According to r2SCAN, hexagonal HfPd3 in P63/mmc has a density ρ of 13.08 g/cm3, an E_compound − E_competing phases of 33 meV per atom, a cohesive energy per atom of 5.51 eV per atom and a D(EF) of 0.32 per eV per atom. At the r2SCAN level, rhombohedral PdInSe2 in R-3m shows an E_form of -0.4 eV per atom. According to optB86b-vdW, α-PbO in P4/nmm has a magnetic moment of 0.0 μ_B/atom. At the vdW-DF-cx level, tetragonal Ta2ReAu2 in I4/mmm shows an E_form of -0.2 eV per atom.